DFT results

[transition-state theory on optB88-vdW//r2SCAN+rVV10] β-Si3N4(0001) with surface group densities of 6.0 nm⁻² (OH) and 6.0 nm⁻² (NH), HfI4 adsorbed, A = 1.50 nm² per cell (remark: not checked against measurements; includes a surface proton's move; the slab has a lower form): Arrhenius desorption activation energy of the intact molecule at 250 °C = 1.46 eV, common logarithm of k_des in s⁻¹ for the molecularly adsorbed species leaving intact at 150 °C = 0.9, common logarithm of k_des in s⁻¹ for the molecularly adsorbed species leaving intact at 250 °C = 4.3, common logarithm of k_des in s⁻¹ for the molecularly adsorbed species leaving intact at 350 °C = 6.5, common logarithm of k_des in s⁻¹ for the molecularly adsorbed species leaving intact at 450 °C = 8.1
[transition-state theory on rev-vdW-DF2//r2SCAN+rVV10] amorphous WO3 with 4.1 OH per nm² (a model of tungsten's native oxide), aniline adsorbed, 1.46 nm² cell (remark: not checked against measurements; one patch of a glass that a learned potential made): Arrhenius desorption activation energy of the intact molecule at 250 °C = 0.88 eV, common logarithm of k_des in s⁻¹ for the molecularly adsorbed species leaving intact at 150 °C = 7.2, common logarithm of k_des in s⁻¹ for the molecularly adsorbed species leaving intact at 250 °C = 9.2, common logarithm of k_des in s⁻¹ for the molecularly adsorbed species leaving intact at 350 °C = 10.6, common logarithm of k_des in s⁻¹ for the molecularly adsorbed species leaving intact at 450 °C = 11.5
[transition-state theory on optB88-vdW//r2SCAN+rVV10] bare W(110), WCl5 adsorbed on a full inhibitor layer of (dimethylamino)trimethylsilane (bound by SiMe3(NMe2) → SiC5H14N* + ½ H2; 2.0 per nm²), 1.48 nm² cell (remark: not checked against measurements; the inhibitors move aside, over an unknown barrier; with estimated vibrations): Arrhenius desorption activation energy of the intact molecule at 400 °C = 4.58 eV, common logarithm of k_des in s⁻¹ for the molecularly adsorbed species leaving intact at 250 °C = -26.6, common logarithm of k_des in s⁻¹ for the molecularly adsorbed species leaving intact at 400 °C = -16.7, common logarithm of k_des in s⁻¹ for the molecularly adsorbed species leaving intact at 550 °C = -10.5
[transition-state theory on optB88-vdW//r2SCAN+rVV10] bare (110) face of molybdenum, bis(ethylbenzene)molybdenum adsorbed on a full inhibitor layer of pyridine (bound by pyridine → C5H4N* + ½ H2; 4.6 per nm²), less one molecule per cell,, A = 1.54 nm² per cell (remark: not checked against measurements; a structure isn't fully relaxed; with estimated vibrations): Arrhenius desorption activation energy of the intact molecule at 250 °C = 0.69 eV, common logarithm of k_des in s⁻¹ for the molecularly adsorbed species leaving intact at 150 °C = 10.2, common logarithm of k_des in s⁻¹ for the molecularly adsorbed species leaving intact at 250 °C = 11.8, common logarithm of k_des in s⁻¹ for the molecularly adsorbed species leaving intact at 350 °C = 12.8